Simulation summary

UIr2Si2 in I4/mmm, no spin / DFT-r2SCAN / ΔHf: -0.83 eV/atom